Calculated properties

zincblende AlP [No. 216], (110)-oriented surface, 5.8 Å film / HSE06 / CBM depth below vacuum 5.06 eV
LiGaTe₂, (112̄0)-oriented film, about 11 Å thick (on the ordered crystal's own axes) / r²SCAN / CBM depth below vacuum 4.40 eV
Sb₂STe₂ [No. 160], 2D sheet, 2 layers / PBE+D3(BJ) (remark: doubtful) / CBM depth below vacuum 3.89 eV
AlBN₂ [No. 156], (112̄0)-oriented surface, 10.0 Å film / HSE06@PBE / CBM depth below vacuum 2.09 eV
InB3P2Sb2 [R3m], (11-20) surface, 7.4 Å film / PBE / CBM depth below vacuum 4.33 eV
BiSbO2Br2, sheet / rSCAN / CBM depth below vacuum 4.96 eV
HInO2 [Pmn21], (100) surface, 10.0 Å film / PBE / CBM depth below vacuum 4.96 eV
tetragonal HfO₂, (100)-oriented surface, 12.6 Å film / PBEsol / CBM depth below vacuum 2.01 eV [expt.: HfO2 (phase not stated): electron affinity 2.7 eV]
CsLiBr₂ [No. 129], (100)-oriented surface, 15.7 Å film / PBEsol / CBM depth below vacuum 1.67 eV
Sb₄Se₃Te₃ [No. 6], 2D sheet, 1 layer / PBE+D3(BJ) (remark: doubtful) / CBM depth below vacuum 4.64 eV
SbAsO₄, 2D sheet / PBEsol / CBM depth below vacuum 3.24 eV
Ge₂STe [No. 8], (010)-oriented surface, 8.1 Å film / PBEsol / CBM depth below vacuum 4.08 eV